Simulation summary

Q: What does rVV10+SOC give for VHf₂SeS₅ in Cm?
A: The magnetic moment is 0.11 μB per atom.

Q: What does r2SCAN give for the Cr-Rh compound CrRh₃ in Pm3̄m (+3.6% strain along [111], no Poisson relaxation)?
A: The magnetic moment is 0.45 μB per atom.

Task: estimate the HSE06 result for U2NiCdSn2 in P-6m2.
Answer: magnetic moment 0.94 μB per atom

Task: estimate the OFR2 result for B2 MnPd (+1.2% equibiaxial strain in (001)) (remark: not the ground state).
Answer: magnetic moment 2.22 μB per atom

Task: estimate the r2SCAN-L result for Magnéli phase V₉O₁₇.
Answer: magnetic moment 0.42 μB per atom

Task: estimate the LDA result for sodium iron bismuth oxide (NaFe₂BiO₆) in R3 (ferromagnetic (0001) sheets with alternating magnetization).
Answer: magnetic moment 0.20 μB per atom

Task: estimate the r2SCAN result for KRuF₂Cl₂ in P4/mmm.
Answer: magnetic moment 0.17 μB per atom

Task: estimate the PBEsol result for NiAg in Pmma.
Answer: magnetic moment 0.13 μB per atom

Q: What does HSE06 give for lithium iron nitride (Li₄FeN₂) in Immm (remark: doubtful: this method may have relaxed the cell to another structure than the given one)?
A: The magnetic moment is 0.35 μB per atom.

Task: estimate the HSE06 result for strontium copper fluoride (Sr₂CuF₆) in Cmce (under uniaxial strain of +1% in the [100] direction).
Answer: magnetic moment 0.11 μB per atom

Q: What does PBEsol give for the Fe-Hg-Al-Ga compound FeHg₂Al₃Ga₃ in P6̄2m?
A: The magnetic moment is 0.06 μB per atom.

Q: What does r2SCAN give for the Fe-Pb compound Fe₅Pb in P4/mmm?
A: The magnetic moment is 2.31 μB per atom.

Task: estimate the r2SCAN+SOC result for the Hf-Cr-Mn compound Hf₂CrMn in Fm3̄m (-3% strain along [111], no Poisson relaxation).
Answer: magnetic moment 0.68 μB per atom

Task: estimate the LDA result for Co₄Pt₆Ni₂CuAu₃ in P1.
Answer: magnetic moment 0.61 μB per atom

Q: What does r2SCAN give for the Mn-Fe-Pt-Ni compound MnFe₂PtNi₄ in P4/mmm?
A: The magnetic moment is 1.69 μB per atom.

Task: estimate the HSE06 result for NdCuGa3 in I4mm.
Answer: magnetic moment 0.62 μB per atom

Q: What does PBEsol give for the Ce-Y-Ni-Bi compound CeYNi₂Bi₂ in P4̄m2?
A: The magnetic moment is 0.14 μB per atom.

Q: What does r2SCAN give for TiIrCo4 in F-43m (-1.2% uniaxial strain along [001]) (remark: doubtful)?
A: The magnetic moment is 1.16 μB per atom.

Q: What does PBEsol+SOC give for Rb4OsO4 in C2/m?
A: The magnetic moment is 0.21 μB per atom.

Task: estimate the optPBE-vdW result for the Mn-Pd compound MnPd₇ in Cmmm.
Answer: magnetic moment 0.60 μB per atom

Task: estimate the PBEsol+SOC result for the Fe-Pd-Ni compound FePd₃Ni₄ in I4/mmm.
Answer: magnetic moment 0.80 μB per atom

Q: What does PBEsol give for the Cd-Dy compound Cd₃Dy in I4/mmm (under uniaxial strain of +2.4% in the [110] direction)?
A: The magnetic moment is 0.00 μB per atom.

Q: What does PBEsol give for the Pu-Pt compound PuPt₃ in P4/mmm (remark: not the ground state)?
A: The magnetic moment is 0.00 μB per atom.

Task: estimate the r2SCAN result for the Mn-Ni-Al compound Mn₃NiAl₄ in Pmmm.
Answer: magnetic moment 1.18 μB per atom